Simulation summary

| Compound | Theory | Remark | per-path rate constant for hopping in the lowest-barrier direction at 25 °C [s⁻¹] | per-path rate constant for hopping in the lowest-barrier direction at 100 °C [s⁻¹] | per-path rate constant for hopping in the lowest-barrier direction at 250 °C [s⁻¹] | per-path rate constant for hopping in the lowest-barrier direction at 400 °C [s⁻¹] |
|---|---|---|---|---|---|---|
| individual platinum atom adsorbed on the (0001) surface of ruthenium under an equibiaxial compressive strain of 1.5% | transition-state theory on PBEsol with r2SCAN+rVV10's prefactor | not checked against measurements | 1.8e+08 | 1.2e+09 | 9.3e+09 | 2.9e+10 |
| single Co adatom on Ta(110) with Pb in a quarter of its top layer | transition-state theory on PBEsol with r2SCAN+rVV10's prefactor | not checked against measurements; the adatom is metastable, as it's lower once it enters or rearranges the surface; functionals disagree on its spin; the added element's arrangement is assumed | 2.8e-13 | 3.2e-08 | 0.018 | 29 |
| isolated Rh adatom on Rh(111) carrying one N atom per four surface atoms | transition-state theory on PBEsol | not checked against measurements; the search for paths was incomplete; the added element's arrangement is assumed; the prefactor is assumed, and may be tenfold off | 0.15 | 100 | 190000 | 1.3e+07 |
| isolated S adatom on Cu(100) | transition-state theory on RPBE with r2SCAN+rVV10's prefactor | the same calculation in r2SCAN+rVV10 missed its lab check on barriers | 0.047 | 31 | 51000 | 3.1e+06 |
| isolated Ge adatom on Al(100) | transition-state theory on PBEsol with r2SCAN+rVV10's prefactor | the same calculation in r2SCAN+rVV10 missed its lab check on barriers | 0.13 | 63 | 72000 | 3.6e+06 |